First-principles data

With r²SCAN, we obtain for Hf$_2$ZrCN$_2$ (I4/mmm, no. 139) a N(E) within ~0.2 eV of E$_F$ of 0.233 states/eV per atom.
With WC, we obtain for GaBNSb (P3m1, no. 156) a formation energy from the elements of 0.07 eV/atom.
Calculations on Li$_2$PbHfSe$_4$ (Pmm2, no. 25) (at a pressure of 3 GPa) with LDA yield a volume per atom of 20.9 Å3/atom.
Calculations on AlB2N2P (Cm) with GGA-PBEsol yield an average Al-site bond length (2 nearest neighbors) of 1.793 Å.